Within DFT (PBEsol), Mg-doped m-Hf0.5Zr0.5O2 (P21/c), 6.25 cat% Mg, with 3.12% compensating O vacancies (epitaxially strained to the (111) plane of the polar phase at -2% biaxial strain, in its own lowest-energy orientation, single Hf15Zr15Mg2O62 SQS) (remark: not checked against measurements; the monoclinic phase is strongly distorted) is found to have a relative energy (polar Pca2_1 film = 0) of -8.4 meV per formula unit. Within r²SCAN-D4/SMD//B3LYP-D4, H3PO4-assisted aqueous Si–N bond hydrolysis at SiF2-NH in the cyclic silicon nitride cluster model SiF2NH(SiH2NH)3 (extra explicit waters: 3, etchant: 1 M, mechanism: associative) (remark: this method missed its lab check) is found to have a Gibbs energy of the third reaction intermediate (adduct) minus the summed Gibbs energies of the individual reactants at 25 °C of 9.3 kJ/mol, a relative Gibbs energy of TS4 (hydrogen transfer, 25 °C, separated reactants taken as zero) of 18.8 kJ/mol, a Gibbs free energy of the fourth intermediate (adduct) relative to the separated reactants at 25 °C of -20.3 kJ/mol, a Gibbs energy change from the separated reactants to the fifth intermediate (adduct) at 25 °C of -36.3 kJ/mol, a relative Gibbs energy of adduct IM6 at 25 °C (separated reactants = 0) of 11.8 kJ/mol and a relative free energy of TS7 with respect to the isolated reactants (Si-O bond scission, at 25 °C) of 39.7 kJ/mol. Mg on the Ga site adjacent to Cd on the Ga site (Mg_{Ga}–Cd_{Ga}) in wurtzite gallium(III) nitride (charge -1, spin 1/2, about Cs symmetry, nucleus: Ga with 4 N at 1.92 to 1.97 Å, 4.43 Å from the atom with the most spin, mean of 2 alike) was studied in PBEsol on HSE06 geometries, where its ⁶⁹Ga nuclear quadrupole coupling eQV_zz/h equals -9.71 MHz and its ∫(ρ↑ − ρ↓) dV over the atom's Voronoi cell equals 0.001 electrons. Within HISS, interstitial carbon near the 4H-SiC(0001)/Al2O3 interface (4H-SiC(000-1)/a-Al2O3, C face, interface 2, 4.4 Å into a-Al2O3, with 1 Al + 2 O nearest neighbours in charge state +2 and 3 Al + 1 O in charge state -2) (remark: one site in one model; shallow levels aren't counted; includes a wider rearrangement of the stack; the defect moves or rebonds away from this site) is found to have a lowest-formation-energy charge state with the Fermi level at the valence band edge of 4H-SiC of 2 e and a stable charge state at the CBM of 4H-SiC of -2 e. Within r²SCAN on HSE06 geometries, an O self-interstitial adjacent to an interstitial H atom (O_{i}–H_{i}) in cubic yttrium(III) oxide in Ia-3 (charge 0, spin 1/2, about C1 symmetry, nucleus: O with 1 O at 2.23 Å and 4 Y at 2.25 to 2.47 Å, part of the defect and with the most spin) (remark: this charge is never the stable one; in a test radical the isotropic part was over 25% off the all-electron value) is found to have a ¹⁷O A_iso of -83.6 MHz and an anisotropic ¹⁷O hyperfine coupling constant b (A∥ = a + 2b) of -90.0 MHz. Within DFT (PBEsol), Al on the Ru site at the coincidence interface between RuAl(110) and Ta-terminated TaN(0001) in the WC structure (one antisite atom per 1.51 nm², 6:10 coincidence of surface cells, 24.7° rotation, TaN strained by 1.6% and -0.5%) (remark: not checked against measurements; an idealized interface, with no sites tried inside the TaN) is found to have a segregation energy at the most stable site, relative to a substitutional site in bulk RuAl (negative = favorable segregation) of 0.11 eV. The reaction PH3(g) → PH2* + H* (dissociative adsorption) at two atoms of one trimer (bare As and bare As) on bare InAs(111)B-(2×2) (A = 1.92 nm² per surface cell) was studied in HSE06-D3(BJ)//r²SCAN+rVV10 (remark: not checked against measurements; other bonds change too), where its E_rxn (product vs. separated reactants) equals 1.22 eV. SiH3Cl adsorbed on Si-terminated RhSi(011) (MnP type, axes b < a < c) carrying 12.6 preadsorbed Si per nm² (in-plane cell area 1.58 nm²) was studied in RPBE//rev-vdW-DF2 (remark: the same calculation in rev-vdW-DF2 missed its lab check on clean surfaces; the search may have missed a lower arrangement of the layer), where its Ead (negative = bound) equals 0.18 eV. Within PBEsol ΔSCF on r²SCAN+rVV10 geometries, a Zr atom (in C6H18N3Zr; bonded to 3 N, and to 2 O of the surface) of the adsorbed product of the step O-Zr(NEtMe)3* + NH3 → O-Zr(NH2)(NEtMe)2* + HNEtMe (earlier: Zr(NEtMe)4 binds at O-H and loses NEtMe as HNEtMe) on SiO2(101) (α-cristobalite, single SiOH: 4.9 nm⁻²) (surface coverage 0.61 nm⁻²) (remark: its lab check passed, but had no case like this; its calibration, in a metal, may not carry over; the product may have lower forms; less sure for a transition metal in a compound) is found to have a binding energy Eb of the zirconium 3d5/2 level with respect to the vacuum level of the surface without adsorbates (calibrated to one measured line) of 185.89 eV. The metal atom (of those within 4 Å) whose 1s level changes most at an O vacancy (charge +2) in InGaZnO4 (amorphous, low density, 4.75 g/cm³) was studied in r²SCAN ΔSCF (remark: not checked against measurements; a learned potential made the glass; without the cell's charged background, about 0.2 eV higher per unit of positive charge; some sites include a lasting rearrangement of the glass), where its Zn 2p core-level shift (CLS) averaged over 14 Zn sites and referenced to the mean Zn binding energy in the defect-free film equals 0.60 eV, its ΔEB(Zn 2p) relative to the Zn average in the defect-free film (minimum of 14 Zn sites) equals -0.08 eV and its Eb(Zn 2p, highest of 14 Zn sites) − Eb(Zn 2p, defect-free film mean) equals 1.62 eV. Within rev-vdW-DF2, Ru(Me-amd)2(CO)2 adsorbed on Al-terminated RuAl(100) precovered with 2.5 CH3 per nm² (1.61 nm² cell, Me-amd: N,N'-dimethylacetamidinate) (remark: this method missed its lab check on clean surfaces) is found to have an Ead (negative = bound) of -2.77 eV and a change in E_ads with respect to the pristine surface (positive = less strongly bound) of -0.58 eV. Within PBEsol on r²SCAN geometries, Cd in solid solution in titanium disilicide (TiSi2) in Cmcm (chemical potentials bounded by the elemental phases or spontaneous vacancy formation, competing compounds not considered) (remark: the same calculation in r2SCAN missed its lab check) is found to have a Ti-rich equilibrium activation enthalpy of diffusion via V_Si, with its most stable site as the zero of energy of 0.77 eV and a Si-rich equilibrium activation enthalpy of diffusion via V_Si, with its most stable site as the zero of energy of 1.78 eV.